Computed values

According to PBEsol on r2SCAN+rVV10 geometries, a substrate-free ZrO2 film with a thickness of 8 cation layers, cut parallel to the (011) plane of the polar Pca21 crystal (polar axis ∥ c, biaxial strain ε = -3%, 1 × (OH⁻ on the +P face, H⁺ on the −P face) added per 36 Å² surface cell) (remark: not checked against measurements) has an E_rel of the parent bulk at equal strain (ref. unstrained bulk m-phase, P21/c) of 108.6 meV per cation.